Calculated properties

Crystal, System, Theory, Remark, "C 1s ΔBE due to the defect (initial state, single atom, r = 1.4 Å from the defect centre) [eV]", Defect-induced initial-state Si 2p binding-energy shift for one atom 1.8 Å from the defect center (lower-valued of 2 site types at that distance) [eV], Defect-induced initial-state Si 2p binding-energy shift for one atom 1.8 Å from the defect center (higher-valued of 2 site types at that distance) [eV], "Initial-state contribution to the defect-induced Si 2p binding-energy shift ΔEB, averaged over 2 atoms at a distance of 2.6 Å from the defect center [eV]", "Initial-state contribution to the defect-induced C 1s binding-energy shift ΔEB, averaged over 4 atoms at a distance of 2.8 Å from the defect center [eV]", "Si 2p ΔBE due to the defect (initial state, single atom, r = 3.0 Å from the defect centre) [eV]"
SiO2/4H-SiC(11-20), "interstitial C (charge 0; spin moment 2 μB; 6.4 Å into the 4H-SiC from the interface; nearest its centre are C at 0.0 Å, C at 1.4 Å and Si at 1.8 Å) in a stack", PBEsol on HSE06 geometries, atoms' shifts narrowly missed their lab check; one small model of the interface, -0.30, -0.30, -0.24, -0.27, -0.08, 0.04